Task: estimate the transition-state theory with Eckart tunneling on PW6B95-D3(BJ)//ωB97X-D3(BJ) result for the gas-phase reaction VOCl3 + N2H4 → VO(NH2NH)Cl2 + HCl (remark: the same calculation in ωB97M-V missed its lab check on rates; overstated, as the saddle lies below the reactants).
Answer: log10 rate constant (cm3 molecule-1 s-1, 100 °C, high-P limit) -14.0, log10 rate constant (cm3 molecule-1 s-1, 200 °C, high-P limit) -14.3, log10 rate constant (cm3 molecule-1 s-1, 300 °C, high-P limit) -14.4 and log10 rate constant (cm3 molecule-1 s-1, 400 °C, high-P limit) -14.5

Q: What does a mean-field microkinetic model on RPBE//rev-vdW-DF2 (worse than guessing on published processes) give for NiSi2 ALD (thermal, substrate: Si-terminated NiSi2(111), pulse 1: Ni(N,N'-dimethylacetamidinate)2, pulse 2: SiH2Cl2) (doses: 10 Pa for 2 s then 100 Pa for 10 s, with 5 s purges, Me-amd: N,N'-dimethylacetamidinate) (remark: this model missed its lab check; growth from the precursor alone may be false; the precursor already loosens a ligand as it lands; the model has no sink for the precursor's carbon, so any that stays limits growth; saturation is unsure, as dense layers rebuild the surface; no growth of NiSi2, with solid C favoured; that may be false, as this functional puts deposition too far uphill)?
A: The net Ni growth per cycle at 300 °C is 0.00 atoms/nm² and the net Si growth per cycle at 300 °C is 0.00 atoms/nm².

Task: estimate the ωB97M-V/C-PCM//B3LYP-D4 result for the aqueous cleavage of the Mo-O bond of MoO2(OH)-OMoO2OH (a cluster model of MoO3) by H3PO4 (2 further explicit waters, etchant at 1 mol/L, an alternative to the lowest path found, a path on which the metal first binds the new group) (remark: this method missed its lab check; the metal has fewer neighbors than in many solids, so may react far more easily than its film; the metal may hold too few waters; ωB97M-V's barriers on metals are below measured ones; forms with a further bridge, which can be much lower, were left out).
Answer: ΔG‡(25 °C, largest rise from reactants or any earlier minimum) 69.4 kJ/mol

Task: estimate the one-shot HSE06 on r²SCAN+rVV10 orbitals and geometries result for a suspended 5-cation-layer-thick membrane cut parallel to the (011) plane of polar orthorhombic HfO2 (Pmn2_1) (indexed on a 3.4 × 5.1 × 3.8 Å cell, with 2 × (O replaced by 2 F) on each face per 43 Å² cell, faces named by its polarization as cut) (remark: not checked against measurements; the film left that phase as it relaxed, and what it became depends on the search).
Answer: slab excess energy over the bulk crystal and isolated HF and H2O at 0 K, divided by the combined area of both faces -0.456 J m-2 and relative energy ΔE with the bulk m-phase (P21/c) and isolated HF and H2O at 0 K as reference states 12.7 meV per cation

Q: What does HSE06 (relaxed in HSE06) give for interstitial O in amorphous In-Ga-Zn-O with an In:Ga:Zn atomic ratio of 3:2:1 (site hosting a peroxide anion at net defect charge 0, cation–O distances 1.88 Å (Ga) and 2.26 Å (In) for one atom, 2.10 and 2.24 Å (both In) for the other) (remark: a learned potential made the glass; not checked against measurements, and a related check on crystals missed; one site in one model)?
A: The effective electron correlation energy (U) is -1.16 eV.

Q: What does DFT-HSE06 give for an As-vacancy defect close to the HfO2-on-InAs(001) interface (InAs termination: In) (distance into InAs from interface 1 of 8.1 Å, interface 1 being the upper (001) face of InAs with cation termination, against HfO2, neighbours 4 In) (remark: one site in one model; one charge is only metastable; this method missed its lab check)?
A: The trap energy E_T − E_V for the +1/-1 transition, with respect to the InAs valence band is 0.67 eV, the E_C − E_t (+1/-1, InAs) is -0.42 eV, the thermodynamic charge-state transition energy (+1/-1) measured from the valence band top of amorphous HfO2 is 3.22 eV, the (+1/-1) charge transition level below the CBM of amorphous HfO2 is 2.33 eV, the trap energy E_T − E_V for the 0/-1 transition, with respect to the InAs valence band is 0.57 eV and the E_C − E_t (0/-1, InAs) is -0.33 eV.

Q: What does r²SCAN+rVV10 give for a shorted capacitor of polar (Pca21) HfO2 (111) between Ag(111) electrodes (6 cation planes thick, fcc Ag strained to fit the film, abrupt single-domain model, polarization counted from cubic fluorite, planes counted from the interface that the polarization points away from) (remark: not checked against measurements; the electrode is strained by up to 7.0%; an electrode reconstructed)?
A: The polar cation–anion offset (out of plane, cation plane no. 1) is 0.14 Å, the polar cation–anion offset (out of plane, cation plane no. 2) is 0.14 Å, the polar cation–anion offset (out of plane, cation plane no. 3) is 0.15 Å, the polar cation–anion offset (out of plane, cation plane no. 4) is 0.15 Å, the polar cation–anion offset (out of plane, cation plane no. 5) is 0.14 Å and the polar cation–anion offset (out of plane, cation plane no. 6) is 0.16 Å.

Q: What does PBE0-D3(BJ)//ωB97X-D3(BJ) give for the gas-phase dissociative ionization e⁻ + ZrF(NMe2)2 → ZrF(NMe2) + NMe2⁺ (rearranged) + 2 e⁻ (remark: not checked against measurements; a ground state's spin is unsure)?
A: The thermodynamic threshold (T = 0 K) is 9.83 eV.

Task: estimate the transition-state theory on rev-vdW-DF2//r²SCAN+rVV10 result for the reaction Zn(CH3)2(g) → ZnCH3* + CH3* (dissociative adsorption; ZnCH3 goes to the As atom and CH3 to the Ga atom) at two top atoms that face each other across a trough (bare Ga and bare As) on clean GaAs(110) (1.35 nm² cell) (remark: r2SCAN+rVV10 missed its lab check on barriers).
Answer: log10 of the number of barrier crossings per second per free site from the gas at 1 Torr, 400 °C 4.0, log10 of the number of barrier crossings per second per free site from the gas at 1 Torr, 550 °C 3.7, log10 of the number of barrier crossings per second per free site from the gas at 1 Torr, 700 °C 3.5, log k (base 10, s⁻¹) referenced to the adsorbed state, T = 400 °C 11.9, log k (base 10, s⁻¹) referenced to the adsorbed state, T = 550 °C 12.0 and log k (base 10, s⁻¹) referenced to the adsorbed state, T = 700 °C 12.1

Task: estimate the CCSD(T)//ωB97X-D3(BJ) result for the gas-phase dissociative ionization e⁻ + Al(allyl)3 → Al(allyl)2⁺ + allyl + 2 e⁻ (remark: not checked against measurements).
Answer: thermodynamic threshold (T = 0 K) 8.65 eV

Task: estimate the PBE0-D3(BJ)//ωB97X-D3(BJ) result for the gas-phase dissociative electron attachment e⁻ + Y(allyl)3 → Y(allyl)2⁻ + allyl (remark: not checked against measurements; a ground state's spin is unsure).
Answer: thermodynamic threshold (T = 0 K) 2.40 eV

Q: What does r²SCAN+rVV10 give for a gain peak (mostly the umbrella of CH3 bonded to Si) in the infrared difference spectrum (after less before, reacting groups only, field normal to the surface, 20 cm-1 line width) of the step SiH3CH3(g) → SiH3* + CH3* (at the two atoms of one dimer (bare Si and bare Ge)) on otherwise hydrogen-saturated 2×1 silicon (001) surface (2.4 nm² per periodic cell) (remark: the product may have lower forms)?
A: The harm. freq. is 1251 1/cm.

Q: What does DFT-PBEsol give for the band of the torsion of CH3 bonded to N (mixed with the skeletal bend at Hf bonded to three N and two O; skeletal bend at N bonded to two C and Hf; one mode per cell) at the reacting site after the step O-H* + HfCp(NMe2)3 → O-Hf(NMe2)3* + CpH on α-cristobalite SiO2(101) surface with 4.9 single silanol groups per nm² (1.6 nm² per periodic cell) (remark: such values missed their lab check in r2SCAN+rVV10; the product may have lower forms; less sure, as it couples to atoms that were held)?
A: The harm. freq. is 282 1/cm.

Task: estimate the HSE06 on r²SCAN geometries result for an O atom (bonded to 3 In and 1 Zn; 3.37 Å from the defect) at an O vacancy (charge +2; the missing O was bonded to 2 In and 1 Zn; nearest metals In at 2.3 Å, In at 2.5 Å, Zn at 2.8 Å, Ga at 2.9 Å and Ga at 3.0 Å) in amorphous phase of In-Ga-Zn-O with 2:1:3 cation stoichiometry (remark: such values missed their lab check; a learned potential made the glass).
Answer: electric quadrupole coupling constant C_Q of the O-17 nucleus -3.33 MHz

Q: What does r²SCAN with half a core hole give for an O atom (neighbours Ga at 1.79 Å (which has 4 O), Ga at 1.97 Å (5 O), In at 2.11 Å (6 O)) in amorphous indium-gallium oxide (1:2 In:Ga) (non-defective cell, melt-quench realization 7, spectrum broadened by 1 eV, photon energies calibrated using the experimental ZnO peak) (remark: such values missed their lab check; a learned potential made the glass)?
A: The oxygen K-edge XAS onset (0.25 Mb cross-section threshold) is 532.48 eV, the O K-edge XAS centroid (528–548 eV) is 539.17 eV, the O K-edge XAS peak position (1st of 4 peaks) is 534.5 eV, the energy position of oxygen K-edge XANES peak 2 of 4 is 535.7 eV, the O K-edge absorption peak energy (3rd of 4 peaks) is 541.4 eV and the E_peak (O K-edge XAS, peak 4 of 4) is 544.5 eV.

Task: estimate the DFT-HSE06 result for Cd on Ga's site next to Sc on Ga's site in wurtzite GaN in P63mc (charge 0, spin 1/2, about Cs symmetry, nucleus: Ga with 4 N at 1.93 to 1.95 Å, 1.95 Å from the atom with the most spin) (remark: the isotropic part lacks core polarization).
Answer: ⁶⁹Ga principal hyperfine coupling constant (smallest in magnitude) -83.9 MHz, ⁶⁹Ga A-tensor eigenvalue of intermediate magnitude -86.7 MHz and ⁶⁹Ga principal hyperfine coupling constant (largest in magnitude) -86.9 MHz

Q: What does DFT-PBEsol give for perovskite SrZrO3 with 2 interstitial H and 1 Sr vacancy in 8 formula units (lowest arrangement found, stress-free, space group Pm, pseudocubic axes a ≤ b ≤ c, single domain at 0 K and fixed strain) (remark: the same calculation in r2SCAN+rVV10 missed its lab check; the cell is polar, so this may be a frozen ferroelectric's response)?
A: The orientationally averaged static dielectric constant is 33.9, the ε_s along a is 34.9, the b-axis static k value is 35.1 and the c-axis static dielectric constant is 31.7.

Task: estimate the LAK on r²SCAN geometries result for an O atom (bonded to 1 In, 1 Ga and 1 Zn at 1.81 to 2.10 Å) in amorphous phase of In-Ga-Zn-O with 2:3:1 cation stoichiometry (no defects, quench #3) (remark: such values missed their lab check; a learned potential made the glass).
Answer: electric quadrupole coupling constant C_Q of the O-17 nucleus 5.72 MHz

Task: estimate the BEEF-vdW on rev-vdW-DF2 geometries result for an ordered monolayer of the phosphonic acid C8H19O3P (R-PO(OH)2 → RPO3H* + ½ H2, R = octyl) on bare WC(0001), ending in W (coverage 3.9 molecules nm⁻², 2 per surface cell) (remark: this kind of calculation missed its lab check; such changes were mostly too negative).
Answer: Φ_coated − Φ_uncoated -2.60 eV

Q: What does RPBE//r²SCAN+rVV10 give for the etch step *SH + *SH → *S + H2S(g) (H2S forming from SH and a neighbouring SH; once the site has reacted with 2 HCl) on bare zinc-blende ZnS(110) (1.22 nm² slab cell) (remark: not checked against measurements; a higher saddle may lie on the way; a spin crossing wasn't calculated; the initial surface may have a lower form; the path doesn't form the gaseous product; the saddle covers only a later part of the step)?
A: The kinetic barrier is 1.41 eV.

Q: What does DFT-r2SCAN give for interstitial S in Ta in P42/mnm (most stable site, S next to 7 Ta)?
A: The Bader charge on S is -1.59 e and the V_Bader(S) is 15.7 Å3.

Task: estimate the r²SCAN+rVV10 result for one N2 molecule in Sc2O3 glass (at one cell's bottleneck, in a ring of 4 Sc and 4 O atoms, centred 1.25 Å from the nearest atom of the undisturbed glass, closest contact N to O 2.25 Å, at the transition state) (remark: a learned potential made the glass; bonds of the glass change; for the intact gas, which may also react with the glass; one of the path's saddles is unconfirmed, so the barrier may be too low; a lower path may be missing).
Answer: highest harmonic vibrational wavenumber of the guest in the rigid glass 2330 1/cm, ω_harm of the guest (2nd highest mode, fixed host) 370 1/cm, 3rd highest harmonic vibrational wavenumber of the guest in the rigid glass 310 1/cm, 4th highest harmonic eigenfrequency of the guest with the glass immobilised 230 1/cm and 5th highest harmonic eigenfrequency of the guest with the glass immobilised 200 1/cm

Task: estimate the binary-encounter-Bethe (BEB) theory on G0W0 levels//ωB97X-D3(BJ) result for gaseous NI (name: nitrogen monoiodide) (remark: not checked against measurements).
Answer: total ionization cross section at an incident electron energy of 100 eV 6.37 Å², total ionization cross section at an incident electron energy of 200 eV 4.86 Å², total ionization cross section at an incident electron energy of 500 eV 2.77 Å² and total ionization cross section at an incident electron energy of 1000 eV 1.65 Å²

Q: What does r²SCAN with semicore states give for an In atom (bonded to 6 O at 2.07 to 2.38 Å) in amorphous phase of In-Ga-Zn-O with 1:2:1 cation stoichiometry (no defects, quench #6) (remark: such values missed their lab check, which had only other elements; a learned potential made the glass)?
A: The ¹¹⁵In quadrupole coupling C_Q (eQV_zz/h) is -241 MHz.